DFT results

1. Ni3Nb2Mg (#123), (001) in-plane biaxial strain of -1.6%: DFT-PBEsol (remark: without LO-TO splitting) highest-frequency Γ mode without LO–TO splitting 293 cm^-1